Calculated properties

* Cd2Zn8S8TeSe in Pm: DFT (PBE) mean electron effective mass 0.14 m_e
* W3MoS4Se4 in #8, biaxial ε_∥ = -0.8%, (100) plane: PBE+D3(BJ) (remark: doubtful) mean electron effective mass 0.51 m_e
* ordered AlP0.5As0.5 in #156: DFT (PBEsol) mean electron effective mass 0.36 m_e
* Mg6ZnS7 in #166, biaxial ε_∥ = -2.25%, (0001) plane: DFT (PBEsol) mean electron effective mass 0.41 m_e
* Mo4S3Se2Te3 in #6, biaxial ε_∥ = +3%, (001) plane: DFT-LDA (remark: doubtful) mean electron effective mass 0.61 m_e
* ordered Si0.25Ge0.75O2 in #5, ε_[010] = +2%, uniaxial: GLLB-SC mean electron effective mass 0.57 m_e
* WMo3S6Se2 in #8, biaxial ε_∥ = +4.5%, (100) plane: r²SCAN+D3(BJ) (remark: doubtful: the gap is so narrow that the bands may be inverted) mean electron effective mass 0.57 m_e
* ZnS (zinc monosulfide) in #186, biaxial ε_∥ = -0.8%, (11-20) plane: GLLB-SC mean electron effective mass 0.21 m_e; vs experimental value: unstrained ZnS (phase not stated): electron mass 0.28 m_e (300 K)
* C in Fd-3m, -1.5% biaxial strain in the (001) plane: PBE+D4 mean electron effective mass 0.40 m_e; vs experimental value: unstrained C (diamond, Fd-3m): electron mass 0.386 m_e (single crystal, conductivity, time-resolved cyclotron resonance)
* InAlO3 in #161: DFT (r2SCAN) mean electron effective mass 0.30 m_e
* K5AgS3 in #189: DFT-LDA mean electron effective mass 0.29 m_e
* ordered Hf0.25Ti0.75O2 in #8: r²SCAN+rVV10 (remark: doubtful) mean electron effective mass 2.57 m_e